DFT results

Task: estimate the r2SCAN result for a Co_Zr^× center (14-fold site) in CoZr6Se2 [P31m] (27-atom cell) (remark: doubtful).
Answer: average DOS within approximately ±0.4 eV of the Fermi level 0.642 states/eV per atom, near-E_F spin polarization -2.34 %, total magnetic moment per cell 1.801 Bohr magnetons and largest local spin magnetic moment μ_spin 1.775 Bohr magnetons